Calculated properties

hexagonal ordered LaCl1.5I1.5 (space group P-6, no. 174) by HSE => theoretical smallest direct gap 3.861 eV, hole mass (harmonic mean over directions) 0.767 m_e
tetragonal Y3PtNi2 (space group P4/mmm, no. 123) by MACE-MPA-0 (machine-learned potential) => elastic constant C44 24.03 GPa, Poisson's ratio (Hill average) 0.348, longitudinal speed of sound in a polycrystal 3.988 km/s, transverse speed of sound in a polycrystal 1.927 km/s, elastic Debye temperature 236.6 K
tetragonal Ni2AuAg3 (space group P4/mmm, no. 123) by HSE (remark: doubtful) => lowest optical phonon at the zone centre (negative if imaginary) 55.62 cm⁻¹
tetragonal HfPt2 (space group I4/mmm, no. 139) by HSEsol => lowest optical phonon at the zone centre (negative if imaginary) 93.74 cm⁻¹